MoCo5Pt6 [Immm] / SevenNet-l3i5 (machine-learned potential) / shear modulus (Hill average) 80.99 GPa / Young's modulus (Hill average) 215.7 GPa / Poisson's ratio (Hill average) 0.332 / longitudinal speed of sound in a polycrystal 4.534 km/s / transverse speed of sound in a polycrystal 2.276 km/s / elastic Debye temperature 316.7 K
MgAlInHfO6 [R3] / MACE-MPA-0 (machine-learned potential) / shear modulus (Hill average) 79.12 GPa / Young's modulus (Hill average) 205.2 GPa / elastic constant C11 303.7 GPa / elastic constant C12 130.3 GPa / elastic constant C13 96.98 GPa / elastic constant C33 264.6 GPa
KGaGeO4 [C2] / MACE-MPA-0 (machine-learned potential) / shear modulus (Hill average) 22.83 GPa / Young's modulus (Hill average) 59.09 GPa / highest zone-centre vibration of the computed cell 829.5 cm⁻¹ / energy relative to the I-4 order with 100% unlike pairs 26.18 meV/atom / Poisson's ratio (Hill average) 0.294 / longitudinal speed of sound in a polycrystal 4.795 km/s
La8AsP3Sb4 [I4/mmm] / MACE-MPA-0 (machine-learned potential) / shear modulus (Hill average) 37.75 GPa / Young's modulus (Hill average) 92.82 GPa / elastic constant C11 105.2 GPa / elastic constant C12 48.87 GPa / elastic constant C13 18.79 GPa / elastic constant C33 131.4 GPa